DFT results

1. gas-phase reaction V(NtBu)(OiPr)3 → V(NtBu)(OH)(OiPr)2 + propene: ωB97M(2)//PBE0-D3(BJ) (remark: not checked against measurements) enthalpy of reaction at 298 K 80.3 kJ/mol
2. L12 TaRh₃, r2SCAN-relaxed structure: LAK + Boltzmann transport with a constant mean free path (remark: the same calculation in r2SCAN missed its lab check) ordinary RH (295 K, B → 0) 1.02 ×10⁻¹⁰ m³/C